Simulation summary

When a P(S) center (site 1 of 2) in Ga₂Ag₂S₃Te (C2, No. 5) (1 in every 12 substituted) is calculated with DD-r2SCANH, the calculated widest gap near the Fermi level is 1.191 eV, the calculated gap between filled and empty levels is 0.000 eV and the largest spin moment on one atom is 0.216 μB.